With r²SCAN+rVV10, we obtain for the reaction B-O + H2O → B-OH + H-O of one molecule with one B-O bond in borophosphosilicate glass with three B and two P to 14 Si (modelled as Si28B6P4O75) (at one 1.36 Å bond picked for a low product, with the attacked B bonded to 3 O, and the leaving O to 1 B and 1 Si at an angle of 149° to the bond) (remark: this method missed its lab check on reaction energies; the glass is a bond-switching model; other bonds change too) a change in Gibbs free energy on reaction at 1 bar per gaseous species and 25 °C of -0.37 eV, a change in Gibbs free energy on reaction at 1 bar per gaseous species and 400 °C of 0.21 eV and a change in Gibbs free energy on reaction at 1 bar per gaseous species and 900 °C of 0.94 eV. Calculations on H_{i}-Ga_{Si} in α-quartz silica (spin-polarized, total moment 0 μB at charge state 0 and 1 μB at charge state -1) with DD-r²SCAN (remark: it has rearranged away from the named sites; one charge is never the lowest (negative U); one vibration describes it poorly; such values missed their lab check) yield a Huang–Rhys S of the final charge state 0 after a vertical transition at the geometry of charge state -1 of 81, an effective mode energy in charge state 0, one-dimensional 0/-1 configuration coordinate of 34 meV, an effective mode energy in charge state -1, one-dimensional 0/-1 configuration coordinate of 33 meV and a FWHM at 0 K of the luminescence from hole capture by a centre of charge -1 of 0.61 eV. Calculations on electron-impact dissociative attachment of ClNO2 gas forming ClNO and O⁻ with PBE0-D3(BJ)//ωB97X-D3(BJ) (remark: not checked against measurements) yield a 0 K thermochemical limit for the reaction of 1.83 eV. With r²SCAN with a full core hole, we obtain for an O atom (of a hydroxyl; neighbours In at 2.12 Å (which has 6 O), In at 2.14 Å (6 O); H at 0.980 Å; 0.98 Å from the defect) at interstitial H (charge +1; as a hydroxyl; nearest metals Ga at 2.5 Å, Ga at 2.5 Å, In at 2.7 Å, In at 2.7 Å and In at 3.0 Å) in amorphous InGaZnO4 generated with a cooling rate of 3 K/ps (remark: such values missed their lab check; a learned potential made the glass) a defect-induced shift of the same atom's O K-edge onset of 2.36 eV and a change in oxygen K-edge X-ray absorption centroid energy from that of the same atom without the defect of 1.30 eV. Calculations on a surface O atom (bonded to Ge, and to Hf of the adsorbate; 0.1 Å above the adsorbate-free surface's top heavy atom) beside the adsorbed product of the step O-H* + HfCl4 → O-HfCl3* + HCl on Ge(100)-(2×1) with one OH and one H coadsorbed on each dimer in a non-alternating arrangement along the row (coverage = 0.78/nm2) with r²SCAN+rVV10 (remark: the product may have lower forms) yield a length of the O–Ge bond of 1.80 Å and a surface–adsorbate O–Hf bond length of 1.90 Å. Calculations on adsorption structure of TiCl4 on bare, non-hydroxylated α-Al2O3(0001) (non-dissociative adsorption, θ = 0.73 nm⁻²) with r²SCAN+rVV10 (remark: partly dissociated, with a bond stretched by over 18%) yield a deformation energy of the surface of 3.19 eV, an energy cost of distorting the adsorbate from its free geometry to its adsorbed geometry of 5.22 eV, a ΔE_int of the deformed adsorbate and slab of -11.89 eV, a nonlocal dispersion contribution to the adsorption energy of -0.59 eV, a ΔZPE_ads of 0.05 eV and a largest harmonic wavenumber of the adsorbed species of 423 1/cm. Calculations on (Sc, F)-codoped HfO2 in the antipolar Pbca structure (3.12% cation and 1.56% anion substitution, respectively) (unstressed, disorder represented by a single Hf31ScO63F quasirandom cell) with r²SCAN (remark: not checked against measurements) yield a shortest cell edge in the pseudocubic setting of 5.006 Å, an intermediate pseudo-cubic cell parameter of 5.065 Å and a longest cell edge in the pseudocubic setting of 5.228 Å. Calculations on the band of the Si-H stretch of SiH bonded to C and two Cl (one mode per cell) at the reacting site after the step SiH2Cl2(g) → SiHCl2* + H* (at the two atoms of one dimer (bare Si and bare C)) on clean Si(001)-(2×1) surface (cell covering 2.4 square nanometres) with rev-vdW-DF2 (remark: the product may have lower forms) yield an average bond length for the stretching mode of 1.493 Å. Calculations on a surface Al atom (bonded to 6 Al, and to C of the adsorbate; 0.6 Å above the adsorbate-free surface's top heavy atom) beside reacted InMe3 (split into C2H6In (on Al) and CH3 (on Al)) on bare Al(111) (coverage 0.91 per nm²) with RPBE ΔSCF on r²SCAN+rVV10 geometries (remark: its lab check passed, but had no case like this; other products may be lower) yield an EB(Al 2p3/2) (EF = 0, calibrated to one experimental line) of 72.60 eV and an Al 2p3/2 chemical shift referenced to the substrate's own Al 2p3/2 line of -0.04 eV. With r²SCAN-D4//ωB97X-D3(BJ), we obtain for the gas-phase dissociative electron attachment e⁻ + SnMe2(SiH3) → SnMe(SiH3)⁻ + CH3 (remark: not checked against measurements) a 0 K thermochemical limit for the reaction of 0.24 eV. With r²SCAN, we obtain for an H at an O vacancy site in amorphous In Zn oxide with In and Zn in the atomic ratio 1:1 (mean across sites) (remark: a learned potential made the glass; not checked against measurements; the RPA puts such levels lower in energy; leaves out sites that trap nothing, so probably too deep for the whole film; some of its traps are shallow in r2SCAN, and may ionise in a larger cell) a transition level ε(-1/+1) measured down from the CBM of -1.26 eV and a (+1/-1) charge transition level below the conduction band minimum, after any downhill hop in each charge state of -1.32 eV. Calculations on an inhibitor layer of hexafluoroacetylacetone (enol) (bound by Hhfac → C5HO2F6* + ½ H2) on pristine Ru(0001) (cell footprint 1.57 nm²) with r²SCAN+rVV10 (remark: this method missed its lab check on layers' densities and losses) yield a saturation coverage, until sites run out or further molecules gain over 2.0 eV less than the first of 2.5 molecules per nm². With r²SCAN+rVV10, we obtain for Me3Ga on the clean (100) face of TiN (non-dissociative adsorption, θ = 0.86 nm⁻²) a deformation energy of the surface of 0.14 eV, an energy cost of distorting the adsorbate from its free geometry to its adsorbed geometry of 0.62 eV, a ΔE_int of the deformed adsorbate and slab of -2.33 eV and a nonlocal dispersion contribution to the adsorption energy of -0.52 eV. With r²SCAN, we obtain for C_{i}-P_{Si} in 4H-silicon carbide (4H polytype, charge -1, C1 but nearly Cs symmetry, local vibrational mode: the highest of 3, an asymmetric C-C-P stretch) a Δω_harm (¹²C→¹³C at defect C) of -36.1 1/cm and a change in harmonic wavenumber when one carbon-12 atom 1.45 Å from the defect's carbon is replaced by carbon-13 of -14.2 1/cm. With rev-vdW-DF2, we obtain for BH2OH* → BHOH* + H* on Mo(321) a B-H bond length in the transition state (breaking bond) of 1.68 Å, a magnitude of the imaginary vibrational wavenumber at the saddle point, slab kept rigid of 436 1/cm, a transition-state net Bader charge of the adsorbate of -0.90 e and a ZPE difference between transition state and initial state of -0.11 eV. With PBEsol, we obtain for Ru substituting for Al at the Σ5 (310)[001] symmetric tilt grain boundary in IrAl with the CsCl structure (1 solute atom per 0.85 nm²) (remark: not checked against measurements) an energy of the solute at its most stable segregation site minus that on a substitutional site in bulk IrAl of -1.37 eV.